Compound	System	Functional	Proportion of heat-carrying phonon scattering caused by 4-phonon interactions at 300 K (Peierls-Boltzmann equation, DFT-PBEsol) [%]	PBEsol BTE phonon MFP at 50% thermal conductivity accumulation at 300 K [nm]
spinel CoGa2O4	temperature: 300	PBEsol	4.0	152.6